First-principles data

We ran LDA on r²SCAN+rVV10 geometries on a free-standing (-111) slab of monoclinic (P21/c) Hf0.5Zr0.5O2 with 5 cation layers (Hf/Zr in alternate layers, double-sided adsorption, 2 H2O per side, cell area 44 Å²) (remark: not checked against measurements; sensitive to the arrangement of H) and found that its magnitude of the vacuum-level offset between the two faces is 0.04 eV.

We ran PBEsol on r²SCAN+rVV10 geometries on a substrate-free (100) film of beta-Ga2O3 (C2/m) made up of 6 cationic layers (indexed with a = 12.2 Å, b = 3.0 Å, c = 5.8 Å, (2×1) slab, each surface with 4 adsorbed HF per 35 Å²) (remark: not checked against measurements; some molecules are loosely bound and turn easily; sensitive to the arrangement of H) and found that its magnitude of the vacuum-level offset between the two faces is 0.00 eV.

When a t-HfO2 (112) slab in vacuum (P42/nmc, 8 cation layers) (indexing cell 3.6 Å × 3.6 Å × 5.2 Å, H2O uptake of 1 per 36 Å² per side) is calculated with r²SCAN on r²SCAN+rVV10 geometries (remark: not checked against measurements; it may have no barrier to the lower form; sensitive to the arrangement of H; only metastable), the magnitude of the vacuum-level offset between the two faces is 0.19 eV.

We ran r²SCAN+rVV10 on a (111)-cut slab of cubic ZrO2 (P-43m) with 5 cationic layers and vacuum on both sides (2 substitutional (NH)_O per 45 Å² of each surface) (remark: not checked against measurements; the film left that phase as it relaxed, and what it became depends on the search; sensitive to the arrangement of H) and found that its magnitude of the vacuum-level offset between the two faces is 0.00 eV.

When a freestanding (01-12)-oriented α-Al2O3 (corundum structure, R-3c) film 8 cation layers thick (1 O replaced with 1 NH per face per 24 Å² surface unit cell, indices based on a 4.8 × 4.8 × 13.0 Å unit cell) is calculated with r²SCAN+rVV10 (remark: not checked against measurements; sensitive to the arrangement of H), the magnitude of the vacuum-level offset between the two faces is 0.00 eV and the change in ionization potential relative to the bare film (from the bulk VBM, averaged over both surfaces) is -0.34 eV.

When a free-standing rutile (P42/mnm) TiO2(101) slab with 6 cation layers ((2×1) surface cell of 50 Å², 1 H2O adsorbed per side) is calculated with r²SCAN on r²SCAN+rVV10 geometries (remark: not checked against measurements; sensitive to the arrangement of H), the magnitude of the vacuum-level offset between the two faces is 0.01 eV.

When a free-standing (0001) film of 4 cation layers cut from hexagonal (P-3m1) La2O3 (indexed on a 3.9 × 3.9 × 6.1 Å cell, 2×2 cell, with 3 H2O taken up on each face per 53 Å² cell) is calculated with LDA on r²SCAN+rVV10 geometries (remark: not checked against measurements; the film left that phase as it relaxed, and what it became depends on the search; the phase may yet survive in DFT; sensitive to the arrangement of H), the magnitude of the vacuum-level offset between the two faces is 0.00 eV.

We ran LDA on r²SCAN+rVV10 geometries on a freestanding (100) film of cubic-phase CeO2 (fluorite, space group Fm-3m) with a thickness of 6 cation layers (after adsorption of 1 NH3 per 29 Å² on each of the two surfaces) (remark: not checked against measurements; sensitive to the arrangement of H) and found that its magnitude of the vacuum-level offset between the two faces is 0.00 eV.

We ran r²SCAN on r²SCAN+rVV10 geometries on a freestanding (10-10)-oriented film of wurtzite ZnO (P63mc, 6 cation layers thick) ((2×1) surface cell of 34 Å², 2 NH3 adsorbed per side) (remark: not checked against measurements; sensitive to the arrangement of H) and found that its magnitude of the vacuum-level offset between the two faces is 0.01 eV.

When a free-standing rutile (P42/mnm) GeO2(110) slab with 4 cation layers ((2×1) surface cell of 36 Å², 4 H2O adsorbed per side) is calculated with LDA on r²SCAN+rVV10 geometries (remark: not checked against measurements; some molecules are loosely bound and turn easily; sensitive to the arrangement of H), the magnitude of the vacuum-level offset between the two faces is 0.01 eV.

When a free-standing (110) film of 10 cation layers cut from rock salt (Fm-3m) MgO (2×2 cell, with 1 NH3 taken up on each face per 50 Å² cell) is calculated with PBEsol on r²SCAN+rVV10 geometries (remark: not checked against measurements; sensitive to the arrangement of H), the magnitude of the vacuum-level offset between the two faces is 0.00 eV.